First-principles data

At the HSE06 hybrid DFT level, a-InGaZnO4 with interstitial O (site relaxing to an O–O peroxide dimer in the 0 charge state, with neighbors Ga at 1.94 Å and In at 2.21 Å on one end, In at 2.10 Å and Zn at 2.17 Å on the other) (remark: a learned potential made the glass; not checked against measurements, and a related check on crystals missed; a single hole may be bound too weakly; one site in one model) shows a transition level below conduction band (0/-1) of 0.91 eV, a transition level below conduction band (-1/-2) of 1.58 eV, a transition level above valence band (0/-1) of 1.47 eV and a transition level above valence band (-1/-2) of 0.80 eV.